crystal, space group, case, method, remark, computed Eg [eV], experiment
NaCl-type rubidium bromide, -, pressure: 3 GPa, PW91, -, 4.8, RbBr (Fm-3m) at ambient pressure: band gap = 7.7 eV (single crystal)
Ta2CSi, Pmm2, -, PBE, -, 0.0, -
GaBPSb, P3m1, "under biaxial strain of +4.5% in the (0001) plane, other dimensions fixed", PBEsol+SOC, doubtful: the gap is so narrow that the bands may be crossed or inverted, 0.1, -
Cd4SrBaAs4, C2/m, -, HSE06@PBE, -, 0.8, -
IrAl3, P63/mmc, "-4.5% biaxial strain in the (0001) plane, other dimensions held", RPBE, -, 0.0, -
Cu2TaTi, Pmmm, at the lattice parameters of TiTaAl2, PBE, -, 0.0, -
CsK2Bi, Fm-3m, -, PBE0@PBE, -, 1.5, -
wurtzite zinc sulfide, P6_3mc, initially wurtzite, HSE03, -, 3.3, "band gap = 3.91 eV (2H, 2 K, gap at Gamma)"